Computed values

## Ba2Pr3As4Br [R-3m, #166], temperature: 300, mass of: Ba, mass: 173.0
Boltzmann equation in r2SCAN+rVV10, with Ba's mass set to 173 results
remark: without scattering by electrons
average lattice thermal conductivity at room temperature (BTE, r2SCAN) with the atomic mass of one element changed: 3.51 W/mK
largest principal value of the r2SCAN BTE lattice thermal conductivity tensor at room temperature with the mass of one element artificially altered: 4.24 W/mK
minimum over directions of the lattice thermal conductivity κ_l at room temperature from r2SCAN Boltzmann transport with mass substitution on one element: 2.05 W/mK
κ_L,max/κ_L,min at room temperature (r²SCAN, BTE, mass of one element modified): 2.07
orientationally averaged lattice thermal conductivity κ_l at room temperature with monoisotopic elements and mass substitution on one species (Peierls–Boltzmann equation, r2SCAN): 3.53 W/mK
a-axis lattice thermal conductivity κ_lat at room temperature with mass substitution on one element (r2SCAN, phonon BTE): 4.24 W/mK

## AlSi3C3N [Pmm2, #25], (010) face
DFT-r2SCAN results
specific surface energy: 2.92 J/m^2

## AcZrNbO6 [P-31c, #163]
PBE0 results
remark: without LO-TO splitting
ω_max(Γ): 735 cm-1

## CsNdW2O8 [C2/c, #15]
DFT-r2SCAN results
theoretical density: 7.44 g cm⁻³
decomposition energy ΔE_d (compound minus competing phases): -24 meV per atom

## chalcopyrite lithium aluminum telluride
HSE06, on the structure from r2SCAN+rVV10 results
HSE06 electronic dielectric constant: 5.55

## VMn [Pm-3m, #221], nonmagnetic calculation
DFT-r2SCAN results
bulk modulus K: 261 GPa

## CuMgHg2GaTe5 [C2, #5]
DFT-r2SCAN results
formation energy: -0.40 eV/atom

## KBaHfTaO6 [F-43m]
DFT-r2SCAN results
formation energy: -3.30 eV/atom

## PdGa2Te4 [I4/m, #87]
r2SCANh results
theoretical energy gap: 1.31 eV

## zinc-blende boron nitride, temperature: 300, grain: 20
Boltzmann equation in r2SCAN results
Tr(κ_L)/3 at room temperature from DFT (r2SCAN) and the Boltzmann transport equation: 849.81 W/mK
lattice contribution to the thermal conductivity along the least conducting axis at room temperature, calculated by solving the BTE with the r²SCAN functional: 849.81 W/mK
ratio of maximum to minimum directional lattice thermal conductivity at room temperature from the Boltzmann transport equation with the r2SCAN functional: 1.00
⟨Γ/ω⟩ (phonon BTE, r2SCAN, 300 K): 0.04 %
proportion of κ_L due to wave-like phonon tunnelling at room temperature (Boltzmann equation, r2SCAN): 0.14 %
r²SCAN κ_l,avg at room temperature and grain size d = 20 nm: 67.3 W/mK
experiment: thermal conductivity 740 W/(m K) (cubic, 296 K)

## Ti3Ge [Cmcm, #63], (041) face
DFT-r2SCAN results
specific surface energy: 1.84 J/m^2

## rubidium trimolybdate [C2/c, #15]
DFT-r2SCAN results
atomic volume: 17.6 Å³/atom

## Fe4Ni3 [P-1, #2]
r2SCAN+DMFT at 600 K with a fixed double counting results
sensitivity of the electrical resistivity to a factor-of-ten decrease in the assumed scattering rate: 6 %
thermoelectric power factor S²σ of the paramagnetic phase at 600 K from DMFT: 0.0 μW/(cm K²)
electronic thermal conductivity κ_e in the paramagnetic state at 600 K from DMFT: 18.4 W/mK

## HgBeSe2 [I-42d]
r2SCAN+rVV10 results
magnetic moment: 0.00 μB per atom

## Cu2InO4 [R-3m, #166], double counting: following, bands: r2scan, kelvin: 600
r2SCAN+DMFT at 600 K results
remark: with mostly assumed scattering
electronic thermal conductivity κ_e in the paramagnetic state at 600 K from DMFT: 5.0 W/mK

## BaSr2Be4Si4B4O21 [Pmn2_1, #31]
DFT-r2SCAN results
bulk modulus K: 98 GPa